Simulation summary

When the gas-phase protolysis SiH(N(CH3)2)3 + N2H4 → Si(N(CH3)2)3(NHNH2) + H2 is calculated with ωB97M-V//ωB97X-D3(BJ), the ΔH of reaction at 298 K is -61.6 kJ mol⁻¹, the Gibbs free energy change for the reaction at 100 °C and 1 bar is -43.2 kJ mol⁻¹, the Gibbs free energy change for the reaction at 200 °C and 1 bar is -38.7 kJ mol⁻¹, the Gibbs free energy change for the reaction at 300 °C and 1 bar is -34.6 kJ mol⁻¹ and the Gibbs free energy change for the reaction at 400 °C and 1 bar is -30.9 kJ mol⁻¹.

When the homogeneous gas-phase protolytic reaction between IrF5I and HI producing IrF4I2 and HF is calculated with PW6B95-D3(BJ)//ωB97X-D3(BJ) (remark: the same calculation in ωB97M-V missed its lab check on transition metals' reaction enthalpies; a species has a lower, rearranged form; strong spin-orbit coupling is left out), the ΔH of reaction at 298 K is -105.9 kJ mol⁻¹.

When the gas-phase ligand exchange Ir(acac)(cod) + AlCl3 → Ir(cod)Cl + Al(acac)Cl2 (acac: acetylacetonate, cod: 1,5-cyclooctadiene) is calculated with PW6B95-D3(BJ)//ωB97X-D3(BJ) (remark: not checked against measurements), the ΔH of reaction at 298 K is -76.6 kJ mol⁻¹.

When the gas-phase oxidative addition Rh(acac) + H2S → RhH(acac)(SH) (acac: acetylacetonate) is calculated with CCSD(T)//ωB97X-D3(BJ) (remark: the same calculation in ωB97M-V missed its lab check on transition metals' reaction enthalpies; a ground state's spin is unsure), the ΔH of reaction at 298 K is -166.7 kJ mol⁻¹.

When the homogeneous gas-phase protolytic reaction between Al(NH2)F2 and NH3 producing Al(NH2)2F and HF is calculated with CCSD(T)//ωB97X-D3(BJ), the ΔH of reaction at 298 K is 92.1 kJ mol⁻¹.

When the bimolecular gas-phase abstraction step GeH3 + SnCl2 → GeH3Cl + SnCl is calculated with ωB97M-V//ωB97X-D3(BJ), the ΔH of reaction at 298 K is -12.0 kJ mol⁻¹, the Gibbs free energy change for the reaction at 100 °C and 1 bar is -5.6 kJ mol⁻¹, the Gibbs free energy change for the reaction at 200 °C and 1 bar is -3.9 kJ mol⁻¹, the Gibbs free energy change for the reaction at 300 °C and 1 bar is -2.2 kJ mol⁻¹ and the Gibbs free energy change for the reaction at 400 °C and 1 bar is -0.5 kJ mol⁻¹.

When the bimolecular gas-phase exchange CoCl2 + AlI3 → CoClI + AlClI2 is calculated with PW6B95-D3(BJ)//ωB97X-D3(BJ) (remark: not checked against measurements), the ΔH of reaction at 298 K is -25.2 kJ mol⁻¹.

We ran PW6B95-D3(BJ)//ωB97X-D3(BJ) on the homogeneous gas-phase protolytic reaction between Mo(CH3O)Cl3 and CH3OH producing Mo(CH3O)2Cl2 and HCl (remark: the same calculation in ωB97M-V missed its lab check on transition metals' reaction enthalpies) and found that its ΔH of reaction at 298 K is 15.8 kJ mol⁻¹.

We ran PBE0-D3(BJ)//ωB97X-D3(BJ) on the gas-phase protolysis Hf(N(CH3)2)3Cp + HCOOH → Hf(N(CH3)2)3(HCOO) + CpH (remark: the same calculation in ωB97M-V missed its lab check on transition metals' reaction enthalpies) and found that its ΔH of reaction at 298 K is -21.1 kJ mol⁻¹.

We ran r2SCAN-D4//ωB97X-D3(BJ) on the gas-phase reaction Hf(MeCp)2(CH3)2 + cyclo[CH2SiH2CH2SiH2] → Hf(CH2SiH2CH2SiH2(cyclo[CHCHCHCHC(CH3)]))(MeCp)(CH3)2 (second reactant: a molecular model of a carbosilane ring of two Si; surface modeled: a low-k organosilicate) (remark: not checked against measurements) and found that its ΔH of reaction at 298 K is 58.0 kJ mol⁻¹.

We ran PBE0-D3(BJ)//ωB97X-D3(BJ) on the homogeneous gas-phase protolytic reaction between SiI2(OCH3)2 and HI producing SiI3OCH3 and CH3OH and found that its ΔH of reaction at 298 K is 34.3 kJ mol⁻¹.

We ran CCSD(T)//ωB97X-D3(BJ) on the bimolecular gas-phase exchange Pt(CH3)2(CO)2 + GeH4 → PtH(CH3)(CO)2 + GeH3CH3 (remark: not checked against measurements) and found that its ΔH of reaction at 298 K is -25.7 kJ mol⁻¹.

We ran PBE0-D3(BJ)//ωB97X-D3(BJ) on the gas-phase protolysis ScCp2Cl + HBr → ScCp2Br + HCl (remark: the same calculation in ωB97M-V missed its lab check on transition metals' reaction enthalpies) and found that its ΔH of reaction at 298 K is -7.2 kJ mol⁻¹.

When the homogeneous gas-phase protolytic reaction between RuO(OH)F3 and H2O producing RuO(OH)2F2 and HF is calculated with CCSD(T)//ωB97X-D3(BJ) (remark: the same calculation in ωB97M-V missed its lab check on transition metals' reaction enthalpies), the ΔH of reaction at 298 K is -37.4 kJ mol⁻¹.

We ran PBE0-D3(BJ)//ωB97X-D3(BJ) on the gas-phase abstraction Mo((CH3)3CN)2(N(CH3)2)2 + CH3 → Mo(CH3C(CH2)(CH3)N)((CH3)3CN)(N(CH3)2)2 + CH4 (remark: the same calculation in ωB97M-V missed its lab check on transition metals' reaction enthalpies; a species has a lower, rearranged form) and found that its ΔH of reaction at 298 K is -11.7 kJ mol⁻¹.

When the gas-phase reaction MoO2(acac)2 + C6H5OH → MoO2(OC6H5)(acac) + Hacac (second reactant: a molecular model of a phenolic hydroxyl; surface modeled: an oxidised carbon mask, or a resist; Hacac: acetylacetone (enol), acac: acetylacetonate) is calculated with r2SCAN-D4//ωB97X-D3(BJ) (remark: not checked against measurements), the ΔH of reaction at 298 K is 17.5 kJ mol⁻¹.